Simulation summary

Calculations on indium on the cadmium site in PbCdTi2 (space group Pmmm) (1 of 8 replaced) with SevenNet-l3i5 (machine-learned potential) yield a substitutional energy of -0.34 eV.
With PBE, we obtain for cubic scandium mononitride a density of states within about 0.2 eV of the Fermi energy of 0.022 states/eV per atom.
Calculations on ordered Sn0.25Si0.75C (space group P3m1) with PBEsol yield an average volume per atom of 11.7 Å^3/atom.
Calculations on PtZrS2Se2 (space group Pm) with r2SCAN+D3(BJ) (remark: doubtful) yield a me* of 0.54 m0.